| formula | space group | functional | n_r2SCAN | birefringence Δn (r2SCAN) |
|---|---|---|---|---|
| tetragonal ScCuBa2O4 | P4/mmm | r2SCAN, on the structure from r2SCAN, of the electrons alone, at long wavelengths | 2.110 | 0.007 |
| tetragonal CdTl2GeTe4 | I-42m | r2SCAN, on the structure from HSEsol, of the electrons alone, at long wavelengths | 3.473 | 0.080 |
| tetragonal SnGa2MgAs4 | I-42m | r2SCAN, on the structure from HSEsol, of the electrons alone, at long wavelengths | 3.294 | 0.045 |
| rhombohedral KZn2BO3Cl2 | R32 | r2SCAN, on the structure from r2SCAN, of the electrons alone, at long wavelengths | 1.548 | 0.003 |
| rhombohedral ordered Mg0.5Hg0.5Te | R3m | r2SCAN, on the structure from HSEsol, of the electrons alone, at long wavelengths | 2.888 | 0.217 |
| HgCd4Te5 | R3m | r2SCAN, on the structure from r2SCANh, of the electrons alone, at long wavelengths | 2.960 | 0.081 |
| tetragonal SnGa2Te | I-42d | r2SCAN, on the structure from HSEsol, of the electrons alone, at long wavelengths | 3.982 | 0.087 |
| tetragonal Zn2SiTe4 | I-4 | r2SCAN, on the structure from HSEsol, of the electrons alone, at long wavelengths | 2.982 | 0.015 |